DFT results

According to RPBE//r2SCAN+rVV10, the etch step (*O)3Si(OSi(CH3)3) + HF(g) + NH3(g) → (*O)2SiF(OSi(CH3)3) + *OH + NH3(g) (HF breaking the Si-O back bond, with NH3 as the proton's relay) on amorphous SiO2 terminated by -OSi(CH₃)₃ at 2.1 nm⁻² and -OH at 2.1 nm⁻² (initial coordination shell of the reacting Si: 4 O at 1.59, 1.61, 1.65 and 1.65 Å, scissile bond 1.61 Å, supercell area 1.45 nm²) (remark: not checked against measurements; one patch of a glass that a learned potential made; one site of one small amorphous model) has an E_coads (both molecules before reaction, negative when bound) of -0.43 eV, a reaction energy from separated reactants to separated products of 0.36 eV, a reaction energy E_rxn (separated reactants to separated products, best of the sites sampled) of -1.63 eV and a ΔE (separated reactants → adsorbed products) of 0.10 eV.

According to r2SCAN+rVV10, the etch step (*N)2(*NH)SiF + HF(g) + NH3(g) → (*N)(*NH)SiF2 + *NH + NH3(g) (HF breaking the Si-N back bond (to *N), with NH3 as the proton's relay) on β-Si3N4(0001) with 6.0 F and 6.0 NH per nm² (1.50 nm² cell) (remark: not checked against measurements) has an E_coads (both molecules before reaction, negative when bound) of -1.27 eV.